First-principles data

formula	space group	functional	reflectance (450 nm) [%]	reflectance (550 nm) [%]	reflectance (633 nm) [%]	reflectance (650 nm) [%]
Zr-Mn-Ni compound Zr<sub>5</sub>Mn<sub>4</sub>Ni	P4/mmm	r2SCAN	52	59	61	61
Sr-Pt-Zn compound Sr<sub>2</sub>Pt<sub>3</sub>Zn<sub>5</sub>	Ibam	r2SCAN	52	63	64	64
calcium iridium arsenide Ca<sub>3</sub>Ir<sub>2</sub>As<sub>4</sub>	C2/m	r2SCAN	42	44	44	44
Y-Mg-Ag-Al compound Y<sub>3</sub>Mg<sub>3</sub>Ag<sub>2</sub>Al	P-62m	r2SCAN	60	63	64	64
As<sub>2</sub>Te	P-3m1	r2SCAN+rVV10	77	71	70	70
Mg-Pd-Ga compound Mg<sub>2</sub>Pd<sub>3</sub>Ga<sub>2</sub>	C2/m	r2SCAN	51	54	63	64
Sc6BiSb5	C2/m	r2SCAN+rVV10	45	44	45	45
La<sub>8</sub>Sb<sub>3</sub>AsTe<sub>4</sub>	R-3m	r2SCAN+rVV10	32	30	27	27
ZrRhIr	P63/mmc	r2SCAN	57	52	52	52
CaYAu2	P4/mmm	r2SCAN	31	43	65	67
Au-Zn-Sn compound AuZn<sub>2</sub>Sn<sub>4</sub>	R-3m	r2SCAN	73	76	79	79
AuPd2Te3	P-3m1, No. 164	r2SCAN	70	69	68	68
Ti-Mn compound TiMn	Pm-3m	r2SCAN	47	44	44	44
actinium gold sulfide Ac<sub>4</sub>AuS<sub>7</sub>	C2/m	r2SCAN+rVV10	23	21	18	18
yttrium iridium platinum silicide YIrPtSi<sub>2</sub>	P4/nmm	r2SCAN	44	48	46	46
Y-Cu-Zn-Al compound Y<sub>2</sub>Cu<sub>3</sub>Zn<sub>4</sub>Al	P-4m2	r2SCAN	42	66	76	77